Calculated properties

Mn-substituted 3C-SiC (F-43m) at a doping level of 1.5×10²¹ atoms/cm³ (3.12% of C lattice positions), periodic array of neutral dopants, undoped r2SCAN lattice, site symmetry m, no SOC by DFT (r2SCAN) (remark: not checked against measurements; another form is close in energy, and other methods may prefer it; the valence band edge is ill-defined) => computed mean energy of the second-lowest minority-spin Mn d level in the gap (above the valence band edge) 1.05 eV, computed bottom of the second-lowest minority-spin Mn d level in the gap (above the valence band edge) 0.900 eV, computed top of the second-lowest minority-spin Mn d level in the gap (above the valence band edge) 1.10 eV, filling of the second-lowest minority-spin Mn d level in the gap 100 %, share on Mn of the second-lowest minority-spin Mn d level in the gap 62 %